First-principles data

We ran LDA on germanium substituting for tellurium in chalcopyrite AgAlTe2 (site fraction 1/16) (remark: doubtful: it includes the strain energy of another functional's geometry) and found that its substitutional energy is 1.92 eV.
When Bi substituting for Se (site 8 of 10) in Ta2Nb2MoSe10 (Cm) (1 in 30) is calculated with SOGGA (remark: doubtful: it includes the strain energy of another functional's geometry), the substitutional energy is 1.46 eV.
We ran r²SCAN+D3(BJ)-ATM on tin substituting for niobium in Na2NbF6 (P4_2/mnm) (site fraction 1/4) and found that its substitutional energy is 1.75 eV.
We ran r2SCAN on Cu substituting for Cr in InCrBF6 (P1) (1 in 4) and found that its substitutional energy is 2.12 eV.
When B substituting for N (next to 6 W) in W2MoN3 (P-6m2) (1 in 12) is calculated with rVV10 (remark: doubtful: it includes the strain energy of another functional's geometry), the substitutional energy is -1.28 eV.
We ran MACE-MPA-0 (machine-learned potential) on hydrogen substituting for oxygen (site 1 of 4) in Ba2ZnO3 (C2/c) (site fraction 1/12) and found that its substitutional energy is 3.57 eV.
We ran PBEsol on silicon substituting for phosphorus in H2MnP2O7 (C2/c) (site fraction 1/8) and found that its substitutional energy is -1.25 eV.
We ran PBEsol on oxygen substituting for nitrogen (next to 4 Sc and 2 Y) in Y2Sc3InN6 (P2/m) (site fraction 1/12) and found that its substitutional energy is -2.86 eV.
We ran r²SCAN-L on Sc substituting for Ti in Ti3Ir2Sn3 (P-62m) (1 in 9) (remark: doubtful: it includes the strain energy of another functional's geometry) and found that its substitutional energy is -0.54 eV.
When gallium substituting for zinc in ZnBF5 (C2/c) (site fraction 1/4) is calculated with r²SCAN+D4 (remark: doubtful: it includes the strain energy of another functional's geometry), the substitutional energy is 1.92 eV.
We ran r2SCAN on antimony substituting for tin in Zr6AuSn (Pm-3) (site fraction 1/4) and found that its substitutional energy is -0.32 eV.
When Ag substituting for Sn in SnTi3O7 (P21/m) (1 in 4) is calculated with r2SCAN, the substitutional energy is 1.81 eV.
When tellurium substituting for arsenic (site 1 of 3) in In5Al3P5As3 (P3m1) (site fraction 1/9) is calculated with PBEsol, the substitutional energy is 0.80 eV.
We ran MS1 on P substituting for Sn (site 2 of 4) in Sn2GeSi2 (P1) (1 in 12) (remark: doubtful: it includes the strain energy of another functional's geometry) and found that its substitutional energy is 0.40 eV.
When iron substituting for iridium in BaIr2In9 (P6/mmm) (site fraction 1/4) is calculated with r2SCAN, the substitutional energy is 1.83 eV.
When gallium substituting for tin in Mg3RuPd2Sn3 (P-62m) (site fraction 1/9) is calculated with PBEsol, the substitutional energy is 0.00 eV.